[r²SCAN+rVV10] single Zr adatom on clean TiN(100) (remark: the program warned about an electronic state): minimum adatom–N distance at the TS of the lowest-barrier hop = 2.04 Å, zTS − z_top(clean) for the lowest-barrier hop = 1.89 Å, Bader charge at the transition state for the most favourable hop = 0.58 e, magnitude of the adatom's Hirshfeld spin moment at the transition state of the lowest-barrier hop = 0.36 μ_B